Calculated properties

Compound	Symmetry	System	Theory	Remark	Maximum atomic moment m_max at the PBEsol level [μB]
ErRu3Si2	Imma	compare: mixture	PBEsol	4f moments left out	0.00